Computed values

Compound  Case  Functional  Remark  Result
vacant O site in amorphous In–Ga–Zn oxide (In:Ga:Zn = 3:1:1)  168-atom supercell, sample 4  HISS  a learned potential made the glass; not checked against measurements; the highest saddle's energy is only estimated  long-range diffusion barrier relative to the most stable site, q = +2 1.21 eV
free-standing (100) slab of monoclinic (P21/c) ZrO2 with 6 cation layers  -1.5% in-plane biaxial strain, unpassivated  HSE06 on r²SCAN+rVV10 geometries  this method missed its lab check; the k-mesh can miss a band edge  IP (bulk VBM, average of both sides) 8.47 eV
otherwise H-covered 4H-SiC(000-1)  reaction C3H8(g) → CH(CH3)2* + H* (dissociative adsorption) at two neighbouring top atoms (bare C and bare C), surface supercell of 0.98 nm²  r²SCAN+rVV10  -  d_C-C (new bond, final state) 1.60 Å; d_H-C (new bond, final state) 1.10 Å
amorphous Al2O3 on an amorphous InGaZn4O7 substrate  O atom (bonded to 2 Al at 1.78 to 1.81 Å and 1 Zn at 2.20 Å; 4.1 Å from the defect's centre; 0.6 Å into the amorphous Al2O3 from the interface) at an O vacancy with 2 N in place of 2 O beside it (charge +3; spin moment 1 μB; 1.3 Å into the amorphous Al2O3 from the interface) in a stack  PBEsol ΔSCF on HSE06 geometries  atoms' shifts narrowly missed their lab check; one small model of the interface; includes a wider rearrangement of the stack; atoms move off their sites  ΔEB^initial(O 1s) vs. the same atom without the defect 1.34 eV; final-state relaxation contribution to the O 1s BE shift vs. the same atom with no defect 0.01 eV
(0001)-oriented β-Si3N4 with 6.0 NH2 and 6.0 NH surface species per nm²  band of the antisymmetric N-H stretch of weakly hydrogen-bonded NH2 bonded to Hf and Si (one mode per cell) at the reacting site after the step N-H* + Hf(OMe)4 → N-Hf(OMe)3* + MeOH, simulation cell of 1.5 nm²  r²SCAN+rVV10  such values missed their lab check in r2SCAN+rVV10; the product may have lower forms  wave number (harmonic) 3593 cm-1; harmonic frequency with H replaced by D 2648 cm-1
amorphous HfO2 with an unpassivated surface  reaction Hf(CH3COO)4* + 4 H* (on O) → Hf vacancy holding 4 H + Hf(CH3COO)4(g) at a top Hf atom (originally bonded to 5 O), cell area 1.19 nm²  ωB97M-V//r²SCAN+rVV10  not checked against measurements; a state may be metastable; crowded by its periodic images; one patch of a glass that a learned potential made  ΔE_des of the etch product 3.77 eV
gas-phase dissociative ionization e⁻ + InMe2(O2CH) → InMe(O2CH)⁺ + CH3 + 2 e⁻  -  r²SCAN-D4//ωB97X-D3(BJ)  not checked against measurements  thermodynamic threshold energy at 0 K 9.35 eV
substitutional Si_(1−x)Al_x (Fd-3m, x = 3.12%, [Al] = 1.5×10²¹ cm⁻³)  neutral dopants arranged periodically, fixed undoped r2SCAN cell, without spin-orbit interaction  LAK on r²SCAN geometries  not checked against measurements  EV(doped) − EV(undoped) with the host cores aligned 0.213 eV; unfolded spectral weight of the valence band maximum 92 %; fraction of the valence band edge state on aluminum 5.4 %; conduction-band shift ΔEc relative to the undoped crystal, aligned at the host cores 0.106 eV; spectral weight retained by the conduction band edge 98 %; percentage contribution of aluminum to the conduction band minimum (CBM) 2.0 %
Ta2O5 (amorphous)  reaction Ta-O + NH3 → Ta-NH2 + H-O of one molecule with one Ta-O bond, state: pre-reaction complex, site: one bond selected for low TS energy, length: 2.04 Å, attacked Ta neighbours: 6 O, leaving O neighbours: 2 Ta, bond angle at leaving O: 159°  r²SCAN+rVV10  a learned potential made the glass; other bonds change too  internuclear distance r between the attacked tantalum and the leaving oxygen 2.13 Å; interatomic distance from the attacked Ta center to the N of the reacting molecule 2.22 Å; distance between the N of the molecule and the transferred H 1.02 Å; internuclear distance r from the migrating H to the leaving-group O 2.25 Å
gas-phase reaction Zr(NEtMe)(OMe)3 → Zr(NHMe)(OMe)3 + C2H4  -  r²SCAN-D4//PBE0-D3(BJ)  not checked against measurements  ΔH^‡(298 K), single step 267.8 kJ mol⁻¹
a-InGaZnO (In:Ga:Zn = 5:1:3)  O atom (neighbours Ga at 1.86 Å (which has 4 O), In at 2.10 Å (5 O), In at 2.27 Å (6 O); 2.73 Å from the defect) at an O vacancy (charge +2; the missing O was bonded to 1 In, 1 Ga and 2 Zn; nearest metals Zn at 2.0 Å, Zn at 2.3 Å, In at 2.6 Å, Ga at 2.9 Å and Ga at 3.2 Å)  LAK ΔSCF on r²SCAN geometries  not checked against measurements; a learned potential made the glass; includes a lasting rearrangement of the glass; without the cell's charged background, about 0.2 eV higher per unit of positive charge  O 1s chemical shift in binding energy, referenced to the average of all O sites in the defect-free film -0.12 eV
PhSH adsorbed on α-cristobalite SiO2(101) with 4.9 single silanols per nm²  molecularly adsorbed at 0.61 per nm²  RPBE-D3//r²SCAN+rVV10  the same calculation in r2SCAN+rVV10 missed its lab check  E_ads (negative for stable adsorption) -0.67 eV